DFT results

1. SiH3(NMe2) adsorbed on 4H-SiC(0001), with one H on each top Si atom, coverage 1.02 per nm², intact: rev-vdW-DF2//r2SCAN+rVV10 (remark: not checked against measurements) adsorption energy (negative if bound) -0.33 eV
2. fluorinated m-HfO$_2$(-111) (18.3 F/nm²) with adsorbed SiF$_4$, coverage 0.76 × 10¹⁴ cm⁻², molecular state: HSE06-D3//r2SCAN+rVV10 (remark: not checked against measurements; the surface is metastable, as it has a lower form) adsorption energy (negative if bound) -0.41 eV
3. SiHMe3 adsorbed on β-Si3N4(0001) with 6.0 OH and 6.0 NH per nm², coverage 0.67 × 10¹⁴ cm⁻², molecular state: RPBE-D3//r2SCAN+rVV10 (remark: not checked against measurements; the surface is metastable, as it has a lower form) adsorption energy (negative if bound) -0.56 eV
4. HNEtMe adsorbed on hydroxylated α-Al2O3(0001), with 15.3 bridging OH per nm², coverage 0.73 × 10¹⁴ cm⁻², molecular state: r2SCAN+rVV10 (remark: not checked against measurements) adsorption energy (negative if bound) -0.70 eV
5. Al(N(CH3)2)2(Me-amd) adsorbed on Al-terminated RuAl(100), Me-amd: N,N'-dimethylacetamidinate: optB88-vdW//rev-vdW-DF2 (remark: the same calculation in rev-vdW-DF2 missed its lab check) adsorption energy (negative if bound) -3.00 eV, formation energy (against Al(s), CH4(g), NH3(g) and H2(g)) 3.30 eV
6. AlCl3 on unpassivated, bare Ru(0001), coverage 0.99 × 10¹⁴ cm⁻², molecular state: vdW-DF2 (remark: the same calculation in r2SCAN+rVV10 missed its lab check; counts from the monomer, though the vapour can be largely dimers; at best metastable, as a reacted form is lower in r2SCAN+rVV10) adsorption energy (negative if bound) -1.53 eV
7. HNMe2 adsorbed on bare Si(100), with buckled dimers (p(2×2)), coverage 0.85 per nm², intact: HSE06-D3//r2SCAN+rVV10 (remark: the same calculation in r2SCAN+rVV10 missed its lab check) adsorption energy (negative if bound) -2.06 eV
8. CH$_3$CCC(CH$_3$)O adsorbate on the Co/Si-terminated CoSi$_2$(110) facet: r2SCAN+rVV10//rev-vdW-DF2 (remark: the same calculation in rev-vdW-DF2 missed its lab check) adsorption energy (negative if bound) -3.43 eV, formation energy (against CH4(g), H2O(g) and H2(g)) 4.87 eV
9. 3-hexyne adsorbed on diamond(100)-(2×1), with one H on each dimer atom, coverage 0.99 per nm², intact: r2SCAN+rVV10 (remark: not checked against measurements) adsorption energy (negative if bound) -0.52 eV
10. SiHBr$_3$_ads on molybdenum (110): r2SCAN+rVV10//rev-vdW-DF2 (remark: the same calculation in rev-vdW-DF2 missed its lab check; some starts fell apart, so it may be short-lived) adsorption energy (negative if bound) -1.08 eV, formation energy (against HBr(g), SiH4(g) and H2(g)) -3.48 eV
11. Zr(NEtMe)4 adsorbed on hydroxylated monoclinic ZrO2(-111), with 4.5 bridging OH per nm², coverage 0.75 × 10¹⁴ cm⁻², molecular state: RPBE-D3//r2SCAN+rVV10 (remark: not checked against measurements; a bond of the surface opens) adsorption energy (negative if bound) -1.73 eV
12. SiH$_3$(NiPr$_2$)/H/Si$_{0.5}$Ge$_{0.5}$(100)-(2×1) with 1 ML H, i.e. one H per surface dimer atom, coverage 0.82 × 10¹⁴ cm⁻², molecular state: HSE06-D3//r2SCAN+rVV10 (remark: not checked against measurements; one random arrangement of the alloy) adsorption energy (negative if bound) -0.60 eV
13. cyclo[CH(SiH3)CHCHCHCH] adsorbed on Si/Ti-terminated C54-TiSi2(131) (axes a < b < c): r2SCAN+rVV10//rev-vdW-DF2 (remark: the same calculation in rev-vdW-DF2 missed its lab check) adsorption energy (negative if bound) -2.48 eV, formation energy (against SiH4(g), CH4(g) and H2(g)) 4.29 eV
14. hexafluoroacetylacetone (enol) adsorbed on bare θ-TaN(0001), ending in Ta, coverage 1.12 × 10¹⁴ cm⁻², molecular state: vdW-DF2 (remark: the same calculation in r2SCAN+rVV10 missed its lab check; the surface is metastable, as it has a lower form; at best metastable, as a reacted form is lower in r2SCAN+rVV10) adsorption energy (negative if bound) -3.29 eV
15. adsorbed H$_2$S on a dried amorphous SiO$_2$ surface having strained, exposed Si atoms and 1.4 free OH groups per nm², coverage 0.69 × 10¹⁴ cm⁻², molecular state: HSE06-D3//r2SCAN+rVV10 (remark: the same calculation in r2SCAN+rVV10 missed its lab check; one small patch, and a learned potential made the glass; the surface is metastable, as it has a lower form) adsorption energy (negative if bound) -0.53 eV
16. AsH$_3$ adsorbed on the clean Cu(111) surface, coverage 1.14 × 10¹⁴ cm⁻², molecular state: vdW-DF2 (remark: the same calculation in r2SCAN+rVV10 missed its lab check) adsorption energy (negative if bound) -0.26 eV
17. CH$_3$CH$_2$CH$_3$(ads) on HfSi(210) (Si-term., b < c < a): rev-vdW-DF2 (remark: this method missed its lab check) adsorption energy (negative if bound) -0.50 eV, formation energy (against CH4(g) and H2(g)) 0.84 eV
18. InMe3 adsorbed on hydroxylated wurtzite ZnO(0001), with 5.6 bridging OH per nm², coverage 0.92 × 10¹⁴ cm⁻², molecular state: RPBE-D3//r2SCAN+rVV10 (remark: not checked against measurements; the slab has an unscreened polarization field; at best metastable, as a reacted form is lower in r2SCAN+rVV10; a bond of the surface opens) adsorption energy (negative if bound) -1.50 eV
19. SiI$_3$CH$_2$CHCH$_2$/δ-Ni$_2$Si(100) (Ni-terminated, axes b < a < c): optB88-vdW//rev-vdW-DF2 (remark: the same calculation in rev-vdW-DF2 missed its lab check; some starts fell apart, so it may be short-lived) adsorption energy (negative if bound) -2.45 eV, formation energy (against CH4(g), SiH4(g), HI(g) and H2(g)) -1.74 eV
20. SiH(NMe2)3 adsorbed on AlN(0001), with NH2 on three in four of the top Al atoms and NH3 on the rest, coverage 1.00 × 10¹⁴ cm⁻², molecular state: rev-vdW-DF2//r2SCAN+rVV10 (remark: not checked against measurements; the slab has an unscreened polarization field) adsorption energy (negative if bound) -0.56 eV
21. AlHI2 adsorbed on Al-terminated γ-TiAl(110): r2SCAN+rVV10//rev-vdW-DF2 (remark: the same calculation in rev-vdW-DF2 missed its lab check; the slab's lower magnetic state isn't used) adsorption energy (negative if bound) -2.49 eV, formation energy (against Al(s), HI(g) and H2(g)) -3.94 eV
22. CH$_3$N(CH$_3$)CH$_2$CH$_2$NCH$_2$ adsorbate on the Ni/Si-terminated NiSi(111) facet: rev-vdW-DF2 (remark: this method missed its lab check) adsorption energy (negative if bound) -2.78 eV, formation energy (against CH4(g), NH3(g) and H2(g)) 3.41 eV
23. CO adsorbed on Si-terminated IrSi(011) (axes b < a < c): r2SCAN+rVV10//rev-vdW-DF2 (remark: the same calculation in rev-vdW-DF2 missed its lab check) adsorption energy (negative if bound) -1.62 eV, formation energy (against CH4(g), H2O(g) and H2(g)) 1.45 eV
24. CH$_2$NH on Si-terminated RhSi(011) in the MnP structure, indexed with b < a < c: RPBE//rev-vdW-DF2 (remark: the same calculation in rev-vdW-DF2 missed its lab check) adsorption energy (negative if bound) -0.80 eV, formation energy (against CH4(g), NH3(g) and H2(g)) 1.66 eV
25. tBuCOOH adsorbed on bare α-MoO3(010), coverage 0.77 × 10¹⁴ cm⁻², molecular state: ωB97M-V//r2SCAN+rVV10 adsorption energy (negative if bound) -0.55 eV
26. WF6 adsorbed on bare GaAs(110), coverage 0.74 per nm², intact: RPBE-D3//r2SCAN+rVV10 (remark: the same calculation in r2SCAN+rVV10 missed its lab check) adsorption energy (negative if bound) -0.22 eV
27. H$_2$_ads on rhodium (211): optB88-vdW//rev-vdW-DF2 (remark: the same calculation in rev-vdW-DF2 missed its lab check) adsorption energy (negative if bound) -0.52 eV
28. AlMe2Cl adsorbed on bare Ge(111), with adatoms and rest atoms (2×2), coverage 0.60 × 10¹⁴ cm⁻², molecular state: RPBE-D3//r2SCAN+rVV10 (remark: the same calculation in r2SCAN+rVV10 missed its lab check; counts from the monomer, though the vapour can be largely dimers) adsorption energy (negative if bound) -0.92 eV
29. HCl adsorbate on hydroxylated rutile SnO$_2$(110) with surface densities of 4.7 nm⁻² terminal OH and 4.7 nm⁻² bridging OH, coverage 0.78 × 10¹⁴ cm⁻², molecular state: r2SCAN+rVV10 (remark: not checked against measurements; depends on the slab's thickness; at best metastable, as a reacted form is lower in r2SCAN+rVV10) adsorption energy (negative if bound) -0.54 eV
30. RuCp2 adsorbed on hydroxylated bixbyite Y2O3(111), with 3.1 bridging OH per nm², coverage 0.52 × 10¹⁴ cm⁻², molecular state: RPBE-D3//r2SCAN+rVV10 (remark: not checked against measurements) adsorption energy (negative if bound) -0.89 eV
31. BuPO3H2 adsorbed on amorphous Si2N2O with 1.7 NH2, 3.4 OH and 3.4 NH per nm², coverage 0.85 × 10¹⁴ cm⁻², molecular state: RPBE-D3//r2SCAN+rVV10 (remark: not checked against measurements; one small patch, and a learned potential made the glass; the surface is metastable, as it has a lower form) adsorption energy (negative if bound) -1.34 eV
32. TiCl4 adsorbed on TiN(111), with a full layer of NH in the places of the next N, coverage 1.08 per nm², intact: rev-vdW-DF2 (remark: not checked against measurements; an idealized termination) adsorption energy (negative if bound) -0.91 eV